trigonal YOF by DFT-r2SCAN -> density 5.23 g/cm³, energy above competing phases -28 meV/atom, cohesive energy 6.82 eV/atom; vs measured: density 5.23 g/cm³ (rhombohedral, powder, X-ray density, X-ray diffraction)
Li$_2$TcO$_3$ in C2/m, no. 12 by DFT-r2SCAN -> density 5.10 g/cm³, energy above competing phases -80 meV/atom, cohesive energy 5.01 eV/atom
PbTaO$_4$ in Cc, no. 9 by r2SCAN+rVV10 -> density 9.40 g/cm³, energy above competing phases 28 meV/atom, cohesive energy 6.14 eV/atom
Ca$_7$Sb$_3$ON in Cmmm, no. 65 by r2SCAN+rVV10 -> density 3.86 g/cm³, energy above competing phases 6 meV/atom, cohesive energy 4.27 eV/atom
NaSiO$_2$(OH) in P1, no. 1 by optB86b-vdW -> density 2.37 g/cm³
Bi$_2$Ge$_2$Te$_2$Se$_3$ in P$\bar{3}$m1, no. 164 by r2SCAN+D4 -> density 6.63 g/cm³, states at Fermi level 0.016 per eV per atom
LiCoPO4 in Imma by r2SCAN+U -> density 4.21 g/cm³, energy above competing phases 66 meV/atom
Rb$_2$NaIO$_5$ in I4mm, no. 107 by DFT-PBE -> density 3.93 g/cm³, energy above competing phases 48 meV/atom, cohesive energy 3.23 eV/atom
CaAl$_2$Ge$_2$ in P$\bar{3}$m1, no. 164 by DFT-r2SCAN -> density 3.69 g/cm³, energy above competing phases -136 meV/atom, cohesive energy 3.89 eV/atom, states at Fermi level 0.05 per eV per atom
MnFe$_2$CoB$_4$ in Imm2, no. 44 by DFT-r2SCAN -> density 6.91 g/cm³, energy above competing phases 34 meV/atom, cohesive energy 5.55 eV/atom, states at Fermi level 0.38 per eV per atom
Fe$_5$F$_{14}$ in P$\bar{1}$, no. 2 by r2SCAN+U -> density 3.79 g/cm³, energy above competing phases 34 meV/atom
Tl$_2$AgCoF$_6$ in Fm$\bar{3}$m, no. 225 by DFT-r2SCAN -> density 7.56 g/cm³, energy above competing phases -24 meV/atom, cohesive energy 3.65 eV/atom
Gd8O5N4H2 in R3m by DFT-r2SCAN -> density 8.50 g/cm³, energy above competing phases 45 meV/atom, cohesive energy 6.14 eV/atom
Li$_4$CoCr$_3$O$_8$ in P2/m, no. 10 by r2SCAN+U -> density 4.51 g/cm³, energy above competing phases 5 meV/atom
Rb$_2$AuSn in I$\bar{4}$2m, no. 121 by DFT-r2SCAN -> density 4.35 g/cm³, energy above competing phases 74 meV/atom, cohesive energy 2.33 eV/atom
CaMnVTe$_3$ in P$\bar{6}$m2, no. 187 by r2SCAN+rVV10 -> density 5.60 g/cm³, energy above competing phases 36 meV/atom, cohesive energy 4.02 eV/atom
Pt$_3$S$_2$Br$_2$ in Immm, no. 71 by r2SCAN+rVV10 -> density 8.88 g/cm³, energy above competing phases 4 meV/atom, cohesive energy 4.35 eV/atom
SiAs$_2$ in P$\bar{4}$2m, no. 111 by r2SCAN+rVV10 -> density 4.50 g/cm³, energy above competing phases 132 meV/atom, cohesive energy 3.62 eV/atom, states at Fermi level 0.24 per eV per atom; vs measured: SiAs2 (Pbam): density 4.3 g/cm³
Cs$_2$MgSiO$_4$ in I$\bar{4}$, no. 82 by DFT-r2SCAN -> density 4.58 g/cm³, energy above competing phases -25 meV/atom, cohesive energy 5.01 eV/atom
UNbO4(OH)2 in Cm by r2SCAN+rVV10 -> density 5.64 g/cm³, energy above competing phases 39 meV/atom, cohesive energy 6.00 eV/atom
ThIn in Pm$\bar{3}$m, no. 221 by DFT-r2SCAN -> density 9.80 g/cm³, cohesive energy 4.44 eV/atom, states at Fermi level 0.741 per eV per atom
TlCo$_2$SbO$_6$ in P6$_3$/m, no. 176, spin-restricted by DFT-r2SCAN -> density 6.09 g/cm³, cohesive energy 4.45 eV/atom
W$_3$Ir$_2$B$_{13}$ in P$\bar{6}$m2, no. 187 by DFT-r2SCAN -> density 11.15 g/cm³, energy above competing phases 30 meV/atom, cohesive energy 6.83 eV/atom, states at Fermi level 0.27 per eV per atom
TlInS$_2$-III by DFT-r2SCAN -> density 6.59 g/cm³, energy above competing phases -34 meV/atom, cohesive energy 3.30 eV/atom
NH$_4$PF$_4$ in C2/m, no. 12 by r2SCAN+D4 -> density 1.72 g/cm³
Ti7Rh2B10 in Cmmm by DFT-PBE -> density 5.72 g/cm³, energy above competing phases 8 meV/atom, cohesive energy 6.83 eV/atom, states at Fermi level 0.35 per eV per atom
MnFe2O4 in Imma by r2SCAN+U -> density 4.84 g/cm³; vs measured: MnFe2O4 (spinel, Fd-3m): density 4.969 g/cm³ (X-ray)
Rb$_5$AgSe$_3$ in P6$_3$/mmc, no. 194 by DFT-r2SCAN -> density 3.26 g/cm³, energy above competing phases 39 meV/atom, cohesive energy 2.66 eV/atom
AcAu$_2$ in C2/m, no. 12, spin-restricted by DFT-r2SCAN -> density 12.75 g/cm³, cohesive energy 4.34 eV/atom, states at Fermi level 0.511 per eV per atom
BaBeSiO$_4$ in P31c, no. 159 by DFT-r2SCAN -> density 4.36 g/cm³, energy above competing phases -16 meV/atom, cohesive energy 6.32 eV/atom
PaOF$_3$ in R3m, no. 160 by r2SCAN+rVV10 -> density 6.60 g/cm³, cohesive energy 6.38 eV/atom
LuCuP2Se6 in P-31c by r2SCAN+rVV10 -> density 5.37 g/cm³, energy above competing phases 5 meV/atom, cohesive energy 3.82 eV/atom